| compound | symmetry | system | method | result |
|---|---|---|---|---|
| TiMo2 | I4/mmm | - | DFT (PBE) | D(E) averaged from about 0.2 eV below to about 0.2 eV above E_F 0.803 states/eV per atom; Voigt–Reuss–Hill shear modulus 86.91 GPa; polycrystalline Young's modulus (Hill) 227.0 GPa; elastic tensor component C11 380.4 GPa; elastic tensor component C12 98.20 GPa; elastic tensor component C13 119.7 GPa |
| TiNiAl2 | I4/mmm | +1.5% [001] uniaxial strain | DFT (PBEsol) | D(E) averaged from about 0.2 eV below to about 0.2 eV above E_F 1.047 states/eV per atom; Fermi velocity averaged over the Fermi surface 2.061 10⁵ m/s; maximum spin magnetic moment on a single atom 0.064 Bohr magnetons |